{"formula": "single oxygen vacancy near the interface between (100)-oriented orthorhombic Hf₀.₅Zr₀.₅O₂ and the amorphous SiO₂ beneath it", "case": "3.0 Å into the orthorhombic Hf0.5Zr0.5O2 from interface 2, at a site bonded to 2 Hf + 1 Zr", "xc": "HSE06 hybrid DFT", "remark": "one site in one model; this method missed its lab check", "one third of the trace of the 91Zr hyperfine tensor A, atom with the most spin, charge state +1 [MHz]": -118.7}
{"formula": "H_i point defect near the interface of a-ZrO₂ on a-Al₂O₃", "case": "5.8 Å into the amorphous ZrO2 from interface 2, bonded to 1 O at charge +1, bonded to 2 Zr at charge -1", "xc": "HSE06 hybrid DFT", "remark": "one site in one model; the H stays a proton, with its electrons on the stack's own atoms; this method missed its lab check", "one third of the trace of the 91Zr hyperfine tensor A, atom with the most spin, charge state 0 [MHz]": 16.6}